DFT results

r2SCAN gives a neutral indium-on-antimony antisite (site 3 of 4) in Ga3In2AsSb4 in Imm2 (30-atom cell) a theoretical gap between the highest occupied and lowest unoccupied levels of 0.000 eV.